Calculated properties

Task: estimate the r2SCAN meta-GGA result for In₂Al₂Sb₃As [No. 115].
Answer: reciprocal of the direction-averaged inverse hole effective mass 0.130 mₑ

Task: estimate the r2SCAN meta-GGA result for CaPtGeSi2 [I4mm].
Answer: D_calc 6.586 g/cm³, mean NN distance 2.568 angstrom, cell parameter a 4.285 angstrom, lattice parameter c 9.993 angstrom and mean distance between the platinum site and the 5 closest atoms 2.411 angstrom

Q: What does PET-OMat-S (machine-learned potential) give for Rb₂YBiTe₄ [No. 10]?
A: The volume per atom is 39.1 A^3/atom.

Q: What does HSE06 hybrid DFT give for Cd3Zn3SeTe5 [P3m1]?
A: The volume per atom is 31.1 A^3/atom.

Q: What does HSE06 hybrid DFT give for CsNbO₃ [No. 160]?
A: The conduction-band effective mass is 1.45 mₑ.

Task: estimate the r2SCAN meta-GGA result for Ba₃SrTa₂Se₉ [No. 164].
Answer: conduction-band effective mass 0.30 mₑ

Task: estimate the GW (G₀W₀@PBE) result for Rb₅CuSb₂ [No. 166] (with the lattice vectors of K₅CuSb₂).
Answer: calculated minimum direct band gap 2.075 eV

Q: What does PET-MAD-S 1.6 (machine-learned potential) give for HfZn₃Ga₃ [No. 166]?
A: The volume per atom is 17.8 A^3/atom.

Q: What does r2SCAN meta-GGA give for RuGa2 [P4/mmm]?
A: The volume per atom is 16.7 A^3/atom.

Q: What does PBEsol+D3 give for Na₂SbO₃F [No. 107]?
A: The ΘD (elastic) is 401.3 K.

Task: estimate the HSE06 hybrid DFT result for PTaO4 [Cm].
Answer: D_calc 5.670 g/cm³, mean NN distance 1.748 angstrom, cell parameter a 10.47 angstrom, length of lattice vector b 3.878 angstrom, lattice parameter c 4.006 angstrom and angle between the a and c axes of the conventional cell 96.48 deg

Task: estimate the DFT (PBEsol) result for Ti₅Ag [No. 65].
Answer: bulk modulus 122 GPa